Bi2In4Se9 (P-3c1) by HSE06 => calculated least direct gap 1.62 eV, density 6.41 g/cm³, energy above competing phases 84 meV/atom
ScAsO4 (I41/a) by r2SCAN => electronic permittivity by r2SCAN 4.24
OsGe2 (111) (C2/m) by r2SCAN => work function 4.84 eV
Sb2SeS2 (R-3m) by HSE06+D3 => volume 23.9 Å³/atom
Pr2Cu2Sn3 (Cmcm) by phonons alone in r²SCAN, at 300 K => mean free path of electrons at 300 K in r2SCAN 9.4 nm
AgHg2AlS4 (I-42m) by HSE06, of the electrons alone, at long wavelengths => birefringence 0.041, refractive index 2.486
Cu2CdSnTe3Se (Cm) by Boltzmann equation in r²SCAN+rVV10 => share of the lattice thermal conductivity that is tunnelling between modes in r2SCAN with dispersion forces at 300 K 2.12 %, ratio of the best direction's lattice thermal conductivity to the worst's at 300 K by the Boltzmann equation in r2SCAN 1.22, lattice thermal conductivity in its worst direction at 300 K by the Boltzmann equation in r2SCAN 3.71 W/(m K), mean width of the phonons, as a share of their frequency, in r2SCAN with dispersion forces at 300 K 2.3 %, mean lattice thermal conductivity at 300 K by the Boltzmann equation in r2SCAN 4.22 W/(m K)
ordered AgInTe1.5Se0.5 (C2) by r²SCAN+rVV10 => volume 31.9 Å³/atom
ZnSiAs2 (P-4m2) by r²SCAN+rVV10 => volume 21.2 Å³/atom
scheelite-type YAsO4 (I41/a) by r2SCAN => lattice thermal conductivity in its best direction at 300 K by the Boltzmann equation in r2SCAN 12.98 W/(m K)
murdochite-type Mg6MnO8 by Boltzmann equation in r²SCAN+U (remark: without scattering by spins) => ratio of the best direction's lattice thermal conductivity to the worst's at 300 K by the Boltzmann equation in r2SCAN+U 1.00, lattice thermal conductivity in its worst direction at 300 K by the Boltzmann equation in r2SCAN+U 16.89 W/(m K), mean lattice thermal conductivity at 300 K by the Boltzmann equation in r2SCAN+U 16.89 W/(m K), mean lattice thermal conductivity in r2SCAN+U at 300 K in grains of 20 nm 6.41 W/(m K)
AgIn3As2Se2 (001) (P-4m2) by r2SCAN => ionization energy 5.82 eV
HoFe2Al (P63/mmc) by r2SCAN (remark: 4f moments left out) => largest atomic moment 2.46 μB, magnetisation 0.00 T, size of the spin polarisation at Fermi level 0.00 %, lead of parallel spins over the best other order -25 meV per magnetic atom
BiPd2Te3 (P-3m1) by r²SCAN+rVV10 => shear modulus 23 GPa, Young's modulus 62 GPa
ZnFeO4 (P2/c) by r2SCAN => net magnetic moment 0.00 μB/atom
Sc4Pd2In5 (Pbam), (201) surface by r2SCAN => surface energy 1.11 J/m2
Sr(SCN)2 (C2/c) by PBEsol => density 2.60 g/cm³, energy above competing phases 189 meV/atom
Bi4Zn3Ni3O16 (P21/c) by r²SCAN+U (remark: the magnetic order is undecided) => net magnetic moment 0.08 μB/atom
VWO5 (P4/n) by r²SCAN+U+rVV10 => share of the heat-carrying phonons' scattering that is by four-phonon collisions at 300 K by the Boltzmann equation in r2SCAN+U 8.1 %, free path beyond which half of the heat is carried at 300 K by the Boltzmann equation in r2SCAN+U 28.8 nm
Sr2SnBi2 (P4/mbm) by r²SCAN+rVV10 => volume 34.2 Å³/atom
Sr9Bi3N2 (P4/mmm) by r²SCAN+rVV10 => width of the hyperbolic range of photon energy 0.00 eV, chroma C* 8, lightness L* 63.8, redness a* -1, yellowness b* -8, least plasma energy over polarisations 1.54 eV
Th2NiC2 (I4/mmm) by r2SCAN => density 10.39 g/cm³, energy above competing phases -56 meV/atom, cohesive energy 6.82 eV/atom, states at Fermi level 0.26 per eV per atom
Zr2Si (001) (I4/mcm) by r2SCAN => surface energy 2.12 J/m2
As2SeS2 (P21/c) by r2SCAN => electron-phonon coupling λ with 0.1 holes per atom in r2SCAN 1.06, logarithmic mean energy of the phonons that couple with 0.1 holes per atom in r2SCAN 6.6 meV, superconducting temperature by anisotropic theory with 0.1 holes per atom in r2SCAN 5.9 K, superconducting temperature with 0.1 holes per atom in r2SCAN 5.7 K